- orthorhombic YTiO3(100) surface: r²SCAN+U adsorption energy E_ads of CO on a surface metal or metalloid cation -1.07 eV
- Ti3O4(-111) surface (P-1, no. 2), on: cation: r²SCAN+U adsorption energy E_ads of CO on a surface metal or metalloid cation -1.13 eV
- Ti2O3(130) surface (Immm, no. 71), on: cation: r²SCAN+U adsorption energy E_ads of CO on a surface metal or metalloid cation -0.92 eV
- PbTcO3(10-10) surface (P31c, no. 159), on: cation: r2SCAN adsorption energy E_ads of CO on a surface metal or metalloid cation -1.21 eV
- Cu2Ti3O7(10-1) surface (P-1, no. 2), on: cation: r2SCAN adsorption energy E_ads of CO on a surface metal or metalloid cation -0.91 eV, adsorption energy E_ads of H2O on a surface metal or metalloid cation -0.86 eV, relative energy of adsorption ΔE_ad(CO) − ΔE_ad(H2O) at a surface metal or metalloid ion -0.05 eV